Simulation summary

According to r2SCAN, a (101̄1)-oriented alpha-quartz germanium dioxide surface (6.9 Å film) has an electron affinity of 5.72 eV.
According to SevenNet-l3i5 (machine-learned potential), Rh₂ZnIn₂ (#127) has a volume of 17.8 Å3/atom.
According to SevenNet-l3i5 (machine-learned potential), In on the vanadium site in D022 VPt₃ (#139) (1 in 9) has a ΔE_sub of 0.38 eV.
At the HSE12s level, a (110) film of Ba3Zn2Ge4 (about 8 Å thick (on the ordered crystal's own axes)) shows a calculated band gap Eg of 0.00 eV.
According to MACE-MPA-0 (machine-learned potential), MgMn₂F₆ (#148) has a Voigt–Reuss–Hill shear modulus of 20.09 GPa, an E_Hill of 52.16 GPa, an elastic modulus C11 of 75.45 GPa, an elastic modulus C12 of 42.57 GPa, an elastic modulus C13 of 15.11 GPa and an elastic modulus C33 of 91.61 GPa.
According to r2SCAN+SOC, a (111)-oriented CuSn₂ surface (#225) (7.4 Å film) (remark: doubtful) has a density of electronic states g(E) within roughly 0.2 eV on either side of the Fermi level of 0.345 states/eV per atom.
According to HSE06, a (001)-oriented HfPo surface (#225) (8.9 Å film) (remark: doubtful: it includes the strain energy of another functional's geometry) has a surface energy of 0.21 J/m².
At the HSE06 level, a neutral La-site vacancy in La₂Pd₂Bi (#127) (30-atom cell) shows a density of electronic states g(E) within roughly 0.4 eV on either side of the Fermi level of 0.490 states/eV per atom.
According to HSE06, a (112̄0)-oriented Mn₂AsSb surface (#187) (7.5 Å film) has a workfunction of 4.62 eV.
At the rVV10 level, As on the Se site (site 1 of 4) in vanadium diselenide (#187) (1 in 24) shows a density of electronic states g(E) within roughly 0.4 eV on either side of the Fermi level of 0.487 states/eV per atom, a spin polarisation of the electronic states near the Fermi level of -39.58 %, a total spin magnetic moment of the cell of 10.14 Bohr magnetons and a largest single-site spin moment (m_max) of 0.916 Bohr magnetons.
At the rev-vdW-DF2 level, a neutral H-site vacancy (site 1 of 2) in Y₂H₂BrI₃ (#156) (32-atom cell) shows a total spin magnetic moment of the cell of 1.001 Bohr magnetons and a largest single-site spin moment (m_max) of 0.175 Bohr magnetons.
According to r2SCAN, a (110)-oriented NbRu₃Ge₂ surface (#123) (10.6 Å film) has a surface energy of 1.60 J/m².
At the PBEsol level, Fe on the Co site (next to 2 Cu and 6 Sn) in Co₂AuCu₃Sn₆ (#149) (1 in 6) shows a ΔE_sub of 0.58 eV.
At the r2SCAN+D4 level, a (010)-oriented Al₂Cu surface (#11) (8.4 Å film) shows a workfunction of 4.30 eV.
According to PBEsol, a (100) film of Ta2NbAl2 (about 14 Å thick (on the ordered crystal's own axes), with Zn for the outermost Al) has a workfunction of 4.33 eV.
At the SevenNet-l3i5 (machine-learned potential) level, ScGe3 (Cmcm) shows a heat of formation of -0.41 eV/atom.
At the TASK level, a (110)-oriented Mg₃PtAu₂ surface (#123) (11.2 Å film) (remark: doubtful) shows a density of electronic states g(E) within roughly 0.2 eV on either side of the Fermi level of 0.285 states/eV per atom.
At the PET-OMat-S (machine-learned potential) level, a neutral native N interstitial in Ga₂Al₄N₅P (#156) (36-atom cell, from the pure elements) shows an E_form of -0.43 eV.
According to PBEsol, a (001)-oriented Rb₂VSe₅ surface (#5) (14.8 Å film) (remark: not the ground state) has a workfunction of 4.07 eV.
At the PET-OMAD-S (machine-learned potential) level, a neutral Te-site vacancy (site 1 of 3) in W₃MoSe₂Te₆ (#187) (36-atom cell, from the pure elements) (remark: doubtful: it includes the strain energy of another functional's geometry) shows an E_form of 2.77 eV.
At the PBEsol level, In on the Mg site in bridgmanite (magnesium metasilicate) (1 in 8) shows a total spin magnetic moment of the cell of 0.926 Bohr magnetons and a largest single-site spin moment (m_max) of 0.245 Bohr magnetons.
According to r2SCAN+D3(BJ), a (001)-oriented YBiO₄ surface (#13) (8.2 Å film) has an ionization energy of 7.58 eV.
At the TM level, Hf₃S₂SeTe₃ (#157) (remark: doubtful: it includes the strain energy of another functional's geometry) shows a heat of formation of -1.20 eV/atom.
At the LDA level, a neutral Sr vacancy in Sr4PbSe5 (I4/m) (30-atom cell, from the pure elements) (remark: doubtful: it includes the strain energy of another functional's geometry) shows an E_form of 6.69 eV.
At the PBEsol level, In₄Si (#2) shows a volume of 24.1 Å3/atom.
According to r2SCAN, CoZnSb (#216) has a unit-cell parameter a of 5.846 Å.
At the HSE06 level, a sheet of Ga3TeSeS (remark: doubtful) shows an electron affinity of 3.48 eV.
According to r2SCAN, a neutral Ni vacancy (11-fold site) in TiNi5Si (P4/mmm) (28-atom cell, from the pure elements) has an E_form of 1.81 eV.
At the HSE06 level, Pb on the Ga site (site 2 of 4) in In₂Ga₄P₅As (#156) (1 in 16) shows a calculated widest gap in the density of states around EF of 0.419 eV and a calculated gap between the highest occupied and lowest unoccupied levels of 0.000 eV.
According to PBEsol, a neutral Ge-on-Te antisite in SnGe₅Se₅Te (#156) (48-atom cell) has a mean outward NN displacement Δr around the defect of -0.239 Å and a greatest distance moved by any host atom of 0.302 Å.
At the r2SCAN level, Cu on the Mg site in wolframite-type magnesium tungstate (12.5% Cu) shows a total spin magnetic moment of the cell of 1 Bohr magnetons and a largest single-site spin moment (m_max) of 0.721 Bohr magnetons.
At the r2SCAN+D3(BJ) level, a neutral H interstitial defect in NbVI₆ (#162) (24-atom cell) shows a total spin magnetic moment of the cell of 6.998 Bohr magnetons and a largest single-site spin moment (m_max) of 2.577 Bohr magnetons.